Hf2WTiO8 (space group Pm) by r2SCAN -> density of states within about 0.4 eV of the Fermi energy 0.190 states/eV per atom, near-EF spin polarization 95.30 %, largest local magnetic moment (spin contribution) 0.773 Bohr magnetons
HfGa2-type TiAl2, molybdenum at the aluminum position (next to 8 Al and 4 Ti), 1-in-16 replacement by r2SCAN -> density of states within about 0.4 eV of the Fermi energy 0.464 states/eV per atom
MgAg3Ga3 (space group R-3), neutral magnesium interstitial, simulation box of 28 atoms by PBEsol -> density of states within about 0.4 eV of the Fermi energy 0.249 states/eV per atom
Nb2CN (space group P3m1) by r2SCAN+SOC -> density of states within about 0.4 eV of the Fermi energy 0.368 states/eV per atom